DFT results

1. Bi3B5O12 (space group Pnma), Bi vacancy, site 4c at 0.04 0.25 0.19: r2SCAN+rVV10 with HSE06 band edges (+1/0) charge transition level above the VBM 0.94 eV, donor ionization energy (+1/0) 3.76 eV, (-2/-3) charge transition level above the VBM 1.28 eV, (-2/-3) charge transition level below the CBM 3.42 eV
2. AgNiSbS3 (space group P2_12_12_1), substitutional F on the S site, site 4a at 0.16 0.12 0.91: r2SCAN with HSE06 band edges (+1/0) charge transition level above the VBM 0.95 eV, donor ionization energy (+1/0) 0.78 eV, acceptor ionization energy (0/-1) 1.06 eV, (0/-1) charge transition level below the CBM 0.67 eV
3. La6MoO12 (space group R-3), Mo vacancy: r2SCAN with HSE06 band edges (+4/+3) charge transition level above the VBM 0.50 eV, (+4/+3) charge transition level below the CBM 3.22 eV, (+3/+2) charge transition level above the VBM 0.98 eV, (+3/+2) charge transition level below the CBM 2.74 eV, (+2/+1) charge transition level above the VBM 1.14 eV, (+2/+1) charge transition level below the CBM 2.58 eV
4. antiferrodistortive SrTiO3, substitutional Nb on the Ti site adjacent to the Ti vacancy: DFT (r2SCAN) (remark: sensitive to the host's soft mode; the perfect host can distort, which the reference lacks; the host may rearrange around Nb_Ti–v_Ti(+1); Nb_Ti–v_Ti can rearrange into a lower defect) (+1/-3) charge transition level above the VBM 0.47 eV
5. wurtzite AlN (space group P63mc), Ca on Al's site next to interstitial H: hybrid DFT (HSE06) (+1/0) charge transition level above the VBM 0.49 eV, donor ionization energy (+1/0) 5.11 eV, (0/-2) charge transition level above the VBM 4.17 eV, (0/-2) charge transition level below the CBM 1.43 eV
6. 4H-SiC (space group P63mc), As on Si's site next to interstitial O: DFT (r2SCAN) (+1/-1) charge transition level above the VBM 1.69 eV
7. HfZrO4 (space group Pc), vacancy of Hf next to a vacancy of O, an ordered alloy: hybrid DFT (HSE06) (remark: the host may rearrange around v_Hf–v_O(0)) (0/-2) charge transition level above the VBM 1.49 eV, (0/-2) charge transition level below the CBM 4.09 eV
8. yttrium gallium garnet (Y3Ga5O12), substitutional Mg on the Ga site, site 16a at 0 0 0: r2SCAN with HSE06 band edges (remark: further charges may be stable) acceptor ionization energy (0/-1) 1.12 eV, (0/-1) charge transition level below the CBM 4.23 eV
9. rhombohedral In2O3, O vacancy: DD-RSH-CAM (remark: further charges may be stable) (+2/+1) charge transition level above the VBM 3.27 eV, (+2/+1) charge transition level below the CBM 0.44 eV, (+1/0) charge transition level above the VBM 3.36 eV, donor ionization energy (+1/0) 0.34 eV
10. chalcopyrite InAlAs2 (space group I-42d), As vacancy: r2SCAN+rVV10 with HSE06 band edges (remark: further charges may be stable) (+1/-1) charge transition level above the VBM 1.15 eV, (+1/-1) charge transition level below the CBM 0.49 eV
11. GeSb4S7 (space group P2_1/m), S self-interstitial: r2SCAN+rVV10 with HSE06 band edges (remark: further charges may be stable) (+2/0) charge transition level above the VBM 0.51 eV, (+2/0) charge transition level below the CBM 1.12 eV, (0/-2) charge transition level above the VBM 0.95 eV, (0/-2) charge transition level below the CBM 0.68 eV
12. CdCON2H4Cl2 (space group P-1), N vacancy, site 2i at 0.23 0.84 0.42: r2SCAN+rVV10 with HSE06 band edges (remark: further charges may be stable) (+1/0) charge transition level above the VBM 3.66 eV, donor ionization energy (+1/0) 1.60 eV
13. Mg2SiO4 (space group Fd-3m), Si on Mg's site: r2SCAN with HSE06 band edges (+2/0) charge transition level above the VBM 5.12 eV, (+2/0) charge transition level below the CBM 1.87 eV, acceptor ionization energy (0/-1) 6.72 eV, (0/-1) charge transition level below the CBM 0.27 eV
14. InS (space group R3m), substitutional P on the S site, site 3a at 0 0 0.29: r2SCAN+rVV10 with HSE06 band edges acceptor ionization energy (0/-1) 0.32 eV, (0/-1) charge transition level below the CBM 1.33 eV
15. brownmillerite Sr2In2O5 (space group Ima2), F on O's site, site 8c at 0.02 0.74 0.24: hybrid DFT (HSE06) (+1/0) charge transition level above the VBM 2.28 eV, donor ionization energy (+1/0) 0.03 eV
16. wurtzite ZnTe, Zn-on-Te antisite defect: hybrid DFT (HSE06) (-1/-2) charge transition level above the VBM 1.86 eV, (-1/-2) charge transition level below the CBM 0.48 eV
17. chalcopyrite CuAlSe2 (space group I-42d), substitutional Si on the Al site: DD-RSH-CAM (remark: further charges may be stable) (+1/-1) charge transition level above the VBM 2.34 eV, (+1/-1) charge transition level below the CBM 0.70 eV
18. SrCa2P2 (space group P-3m1), Sr vacancy: r2SCAN+rVV10 with HSE06 band edges (remark: further charges may be stable) (-1/-2) charge transition level above the VBM 0.59 eV, (-1/-2) charge transition level below the CBM 1.73 eV
19. monoclinic HfO2 (space group P21/c), La on Hf's site next to interstitial H: PBE0 (+1/0) charge transition level above the VBM 0.89 eV, (0/-2) charge transition level above the VBM 4.57 eV
20. InGaN2 (space group Pmc2_1), N-on-Ga antisite defect: r2SCAN with HSE06 band edges (+1/0) charge transition level above the VBM 1.18 eV, donor ionization energy (+1/0) 0.40 eV
21. Sr3BN3 (space group P4/mmm), Li on Sr's site, site 2h at 0.5 0.5 0.29: DD-RSH-CAM (remark: further charges may be stable) acceptor ionization energy (0/-1) 0.39 eV, (0/-1) charge transition level below the CBM 1.40 eV
22. Sr2CoTaO6 (space group Fm-3m), substitutional Ni on the Ta site: hybrid DFT (HSE06) (-1/-2) charge transition level above the VBM 0.92 eV, (-1/-2) charge transition level below the CBM 3.06 eV, (-2/-3) charge transition level above the VBM 1.66 eV, (-2/-3) charge transition level below the CBM 2.32 eV
23. La4Zr3O12 (space group P1), La vacancy, site 1a at 0.1 0.27 0.57: r2SCAN with HSE06 band edges (remark: further charges may be stable) (-1/-3) charge transition level above the VBM 1.86 eV, (-1/-3) charge transition level below the CBM 3.61 eV
24. α-Ge, As substitutional adjacent to a single vacancy: hybrid DFT (HSE06) acceptor ionization energy (0/-1) 0.16 eV, (0/-1) charge transition level below the CBM 0.59 eV, (-1/-2) charge transition level above the VBM 0.39 eV, (-1/-2) charge transition level below the CBM 0.36 eV, (-2/-3) charge transition level above the VBM 0.59 eV, (-2/-3) charge transition level below the CBM 0.16 eV